Calculated properties

Crystal  Space group  System  Functional  Remark  Result  measured
NiAs-type VTe  -  temperature: 300  r2SCAN  without scattering by spins  lattice thermal conductivity along the most conductive direction at 300 K (BTE, r2SCAN) 11.58 W/m-K; average lattice thermal conductivity κ_L at 300 K without isotope scattering (Boltzmann transport equation, r2SCAN) 11.77 W/m-K; lattice thermal conductivity κ_a at 300 K from r2SCAN BTE calculations 10.96 W/m-K; phonon thermal conductivity along b at 300 K from r²SCAN Boltzmann transport calculations 10.96 W/m-K; κ_L along c at 300 K (r2SCAN-BTE) 11.58 W/m-K  -
lutetium scandium gold antimonide LuSc5Au6Sb8  #82  temperature: 300  r2SCAN+rVV10  -  lattice thermal conductivity along the most conductive direction at 300 K (BTE, r2SCAN) 1.09 W/m-K; average lattice thermal conductivity κ_L at 300 K without isotope scattering (Boltzmann transport equation, r2SCAN) 1.09 W/m-K; r2SCAN BTE 4ph share of heat-carrying phonon scattering at T = 300 K 9.0 %; r2SCAN BTE mean free path Λ_50 at 50% thermal conductivity accumulation at 300 K 40.1 nm; lattice thermal conductivity κ_a at 300 K from r2SCAN BTE calculations 1.09 W/m-K; phonon thermal conductivity along b at 300 K from r²SCAN Boltzmann transport calculations 1.09 W/m-K  -
ScSbS3  #62  temperature: 300  r2SCAN+rVV10  -  lattice thermal conductivity along the most conductive direction at 300 K (BTE, r2SCAN) 7.77 W/m-K; average lattice thermal conductivity κ_L at 300 K without isotope scattering (Boltzmann transport equation, r2SCAN) 4.12 W/m-K; r2SCAN BTE 4ph share of heat-carrying phonon scattering at T = 300 K 5.2 %; r2SCAN BTE mean free path Λ_50 at 50% thermal conductivity accumulation at 300 K 38.1 nm; lattice thermal conductivity κ_a at 300 K from r2SCAN BTE calculations 2.93 W/m-K; phonon thermal conductivity along b at 300 K from r²SCAN Boltzmann transport calculations 7.77 W/m-K  -
ordered Cs2Ga0.5Al0.5SbTe  #5  temperature: 300  r2SCAN  -  lattice thermal conductivity along the most conductive direction at 300 K (BTE, r2SCAN) 1.03 W/m-K; average lattice thermal conductivity κ_L at 300 K without isotope scattering (Boltzmann transport equation, r2SCAN) 0.62 W/m-K; r2SCAN BTE 4ph share of heat-carrying phonon scattering at T = 300 K 11.0 %; r2SCAN BTE mean free path Λ_50 at 50% thermal conductivity accumulation at 300 K 20.7 nm; lattice thermal conductivity κ_a at 300 K from r2SCAN BTE calculations 0.37 W/m-K; phonon thermal conductivity along b at 300 K from r²SCAN Boltzmann transport calculations 1.03 W/m-K  -
wadsleyite (Mg2SiO4)  Imma  -  r2SCAN  -  lattice thermal conductivity along the most conductive direction at 300 K (BTE, r2SCAN) 24.45 W/m-K  -
InSbSi2Te6  R3  temperature: 300  r2SCAN+rVV10  -  lattice thermal conductivity along the most conductive direction at 300 K (BTE, r2SCAN) 2.27 W/m-K; average lattice thermal conductivity κ_L at 300 K without isotope scattering (Boltzmann transport equation, r2SCAN) 1.75 W/m-K; r2SCAN BTE 4ph share of heat-carrying phonon scattering at T = 300 K 5.5 %; r2SCAN BTE mean free path Λ_50 at 50% thermal conductivity accumulation at 300 K 46.7 nm; lattice thermal conductivity κ_a at 300 K from r2SCAN BTE calculations 2.27 W/m-K; phonon thermal conductivity along b at 300 K from r²SCAN Boltzmann transport calculations 2.27 W/m-K  -
Te3S  #152  temperature: 300  r2SCAN+rVV10  -  lattice thermal conductivity along the most conductive direction at 300 K (BTE, r2SCAN) 1.63 W/m-K; average lattice thermal conductivity κ_L at 300 K without isotope scattering (Boltzmann transport equation, r2SCAN) 1.11 W/m-K; r2SCAN BTE 4ph share of heat-carrying phonon scattering at T = 300 K 8.3 %; r2SCAN BTE mean free path Λ_50 at 50% thermal conductivity accumulation at 300 K 17.6 nm; lattice thermal conductivity κ_a at 300 K from r2SCAN BTE calculations 0.84 W/m-K; phonon thermal conductivity along b at 300 K from r²SCAN Boltzmann transport calculations 0.84 W/m-K  -
MgGa2SiN4  #121  -  r2SCAN  -  lattice thermal conductivity along the most conductive direction at 300 K (BTE, r2SCAN) 89.00 W/m-K; r2SCAN gain in phonon thermal conductivity at 300 K with all elements monoisotopic 6.9 %  -
ZnSiN2  I-42d  temperature: 300  r2SCAN  -  lattice thermal conductivity along the most conductive direction at 300 K (BTE, r2SCAN) 57.65 W/m-K; average lattice thermal conductivity κ_L at 300 K without isotope scattering (Boltzmann transport equation, r2SCAN) 56.43 W/m-K; r2SCAN BTE 4ph share of heat-carrying phonon scattering at T = 300 K 4.0 %; r2SCAN BTE mean free path Λ_50 at 50% thermal conductivity accumulation at 300 K 628.2 nm; lattice thermal conductivity κ_a at 300 K from r2SCAN BTE calculations 52.04 W/m-K; phonon thermal conductivity along b at 300 K from r²SCAN Boltzmann transport calculations 52.04 W/m-K  -
potassium lutetium oxide KLuO2  #166  temperature: 300  r2SCAN  -  lattice thermal conductivity along the most conductive direction at 300 K (BTE, r2SCAN) 13.10 W/m-K; average lattice thermal conductivity κ_L at 300 K without isotope scattering (Boltzmann transport equation, r2SCAN) 10.20 W/m-K; r2SCAN BTE 4ph share of heat-carrying phonon scattering at T = 300 K 8.3 %; r2SCAN BTE mean free path Λ_50 at 50% thermal conductivity accumulation at 300 K 35.4 nm; lattice thermal conductivity κ_a at 300 K from r2SCAN BTE calculations 13.10 W/m-K; phonon thermal conductivity along b at 300 K from r²SCAN Boltzmann transport calculations 13.10 W/m-K  -
Tl3AsS3  #198  temperature: 300  r2SCAN+rVV10  -  lattice thermal conductivity along the most conductive direction at 300 K (BTE, r2SCAN) 0.40 W/m-K; average lattice thermal conductivity κ_L at 300 K without isotope scattering (Boltzmann transport equation, r2SCAN) 0.40 W/m-K; r2SCAN BTE 4ph share of heat-carrying phonon scattering at T = 300 K 17.5 %; r2SCAN BTE mean free path Λ_50 at 50% thermal conductivity accumulation at 300 K 7.3 nm; lattice thermal conductivity κ_a at 300 K from r2SCAN BTE calculations 0.40 W/m-K; phonon thermal conductivity along b at 300 K from r²SCAN Boltzmann transport calculations 0.40 W/m-K  -
ZnBeSe2  R3m  temperature: 300  r2SCAN+rVV10  -  lattice thermal conductivity along the most conductive direction at 300 K (BTE, r2SCAN) 25.25 W/m-K; average lattice thermal conductivity κ_L at 300 K without isotope scattering (Boltzmann transport equation, r2SCAN) 25.91 W/m-K; r2SCAN BTE 4ph share of heat-carrying phonon scattering at T = 300 K 10.0 %; r2SCAN BTE mean free path Λ_50 at 50% thermal conductivity accumulation at 300 K 107.5 nm; lattice thermal conductivity κ_a at 300 K from r2SCAN BTE calculations 25.25 W/m-K; phonon thermal conductivity along b at 300 K from r²SCAN Boltzmann transport calculations 25.25 W/m-K  -
Ba3SiTe4Br2  #36  temperature: 300  r2SCAN  -  lattice thermal conductivity along the most conductive direction at 300 K (BTE, r2SCAN) 0.93 W/m-K; average lattice thermal conductivity κ_L at 300 K without isotope scattering (Boltzmann transport equation, r2SCAN) 0.71 W/m-K; r2SCAN BTE 4ph share of heat-carrying phonon scattering at T = 300 K 8.3 %; r2SCAN BTE mean free path Λ_50 at 50% thermal conductivity accumulation at 300 K 26.8 nm; lattice thermal conductivity κ_a at 300 K from r2SCAN BTE calculations 0.56 W/m-K; phonon thermal conductivity along b at 300 K from r²SCAN Boltzmann transport calculations 0.60 W/m-K  -
β-cristobalite SiO2  #122  temperature: 300  r2SCAN  -  lattice thermal conductivity along the most conductive direction at 300 K (BTE, r2SCAN) 11.94 W/m-K; average lattice thermal conductivity κ_L at 300 K without isotope scattering (Boltzmann transport equation, r2SCAN) 11.55 W/m-K; r2SCAN BTE 4ph share of heat-carrying phonon scattering at T = 300 K 30.9 %; r2SCAN BTE mean free path Λ_50 at 50% thermal conductivity accumulation at 300 K 9.9 nm; lattice thermal conductivity κ_a at 300 K from r2SCAN BTE calculations 11.94 W/m-K; phonon thermal conductivity along b at 300 K from r²SCAN Boltzmann transport calculations 11.94 W/m-K  SiO2 (hexagonal): thermal conductivity 6.8 W/(m K) (in the basal plane, 298 K)
Te4S  #5  -  r2SCAN+rVV10  -  lattice thermal conductivity along the most conductive direction at 300 K (BTE, r2SCAN) 1.55 W/m-K  -
cesium tungsten selenide Cs2WSe4  #62  temperature: 300  r2SCAN+rVV10  -  lattice thermal conductivity along the most conductive direction at 300 K (BTE, r2SCAN) 0.46 W/m-K; average lattice thermal conductivity κ_L at 300 K without isotope scattering (Boltzmann transport equation, r2SCAN) 0.35 W/m-K; r2SCAN BTE 4ph share of heat-carrying phonon scattering at T = 300 K 16.9 %; r2SCAN BTE mean free path Λ_50 at 50% thermal conductivity accumulation at 300 K 11.0 nm; lattice thermal conductivity κ_a at 300 K from r2SCAN BTE calculations 0.29 W/m-K; phonon thermal conductivity along b at 300 K from r²SCAN Boltzmann transport calculations 0.46 W/m-K  -
magnesium tin selenide Mg2SnSe4  #65  temperature: 300  r2SCAN+rVV10  -  lattice thermal conductivity along the most conductive direction at 300 K (BTE, r2SCAN) 5.38 W/m-K; average lattice thermal conductivity κ_L at 300 K without isotope scattering (Boltzmann transport equation, r2SCAN) 3.43 W/m-K; r2SCAN BTE 4ph share of heat-carrying phonon scattering at T = 300 K 5.9 %; r2SCAN BTE mean free path Λ_50 at 50% thermal conductivity accumulation at 300 K 18.4 nm; lattice thermal conductivity κ_a at 300 K from r2SCAN BTE calculations 2.32 W/m-K; phonon thermal conductivity along b at 300 K from r²SCAN Boltzmann transport calculations 2.38 W/m-K  -
potassium zinc tin antimonide K2Zn3Sn2Sb6  #82  -  r2SCAN  -  lattice thermal conductivity along the most conductive direction at 300 K (BTE, r2SCAN) 0.79 W/m-K  -
wurtzite BeS  #186  temperature: 300, grain: 20  r2SCAN+rVV10  -  lattice thermal conductivity along the most conductive direction at 300 K (BTE, r2SCAN) 130.07 W/m-K; average lattice thermal conductivity κ_L at 300 K without isotope scattering (Boltzmann transport equation, r2SCAN) 137.40 W/m-K; r2SCAN BTE 4ph share of heat-carrying phonon scattering at T = 300 K 5.0 %; r2SCAN BTE mean free path Λ_50 at 50% thermal conductivity accumulation at 300 K 171.1 nm; lattice thermal conductivity κ_a at 300 K from r2SCAN BTE calculations 130.07 W/m-K; phonon thermal conductivity along b at 300 K from r²SCAN Boltzmann transport calculations 130.07 W/m-K  -
InAsS4  #82  -  r2SCAN+rVV10  -  lattice thermal conductivity along the most conductive direction at 300 K (BTE, r2SCAN) 3.37 W/m-K  -
calcium hafnium oxide CaHfO3  #161  -  r2SCAN  -  lattice thermal conductivity along the most conductive direction at 300 K (BTE, r2SCAN) 8.46 W/m-K  -
LaIr4Sn2GeSb9  #1  temperature: 300  r2SCAN+rVV10  -  lattice thermal conductivity along the most conductive direction at 300 K (BTE, r2SCAN) 3.16 W/m-K; average lattice thermal conductivity κ_L at 300 K without isotope scattering (Boltzmann transport equation, r2SCAN) 3.02 W/m-K; r2SCAN BTE 4ph share of heat-carrying phonon scattering at T = 300 K 13.3 %; r2SCAN BTE mean free path Λ_50 at 50% thermal conductivity accumulation at 300 K 62.5 nm; lattice thermal conductivity κ_a at 300 K from r2SCAN BTE calculations 2.86 W/m-K; phonon thermal conductivity along b at 300 K from r²SCAN Boltzmann transport calculations 2.97 W/m-K  -
KGeB3  #166  temperature: 300  r2SCAN  -  lattice thermal conductivity along the most conductive direction at 300 K (BTE, r2SCAN) 32.37 W/m-K; average lattice thermal conductivity κ_L at 300 K without isotope scattering (Boltzmann transport equation, r2SCAN) 29.72 W/m-K; r2SCAN BTE 4ph share of heat-carrying phonon scattering at T = 300 K 6.1 %; r2SCAN BTE mean free path Λ_50 at 50% thermal conductivity accumulation at 300 K 142.8 nm; lattice thermal conductivity κ_a at 300 K from r2SCAN BTE calculations 32.37 W/m-K; phonon thermal conductivity along b at 300 K from r²SCAN Boltzmann transport calculations 32.37 W/m-K  -
tungsten oxide WO3  #27  temperature: 300  r2SCAN  -  lattice thermal conductivity along the most conductive direction at 300 K (BTE, r2SCAN) 6.31 W/m-K; average lattice thermal conductivity κ_L at 300 K without isotope scattering (Boltzmann transport equation, r2SCAN) 3.78 W/m-K; r2SCAN BTE 4ph share of heat-carrying phonon scattering at T = 300 K 8.9 %; r2SCAN BTE mean free path Λ_50 at 50% thermal conductivity accumulation at 300 K 11.0 nm; lattice thermal conductivity κ_a at 300 K from r2SCAN BTE calculations 2.41 W/m-K; phonon thermal conductivity along b at 300 K from r²SCAN Boltzmann transport calculations 6.31 W/m-K  -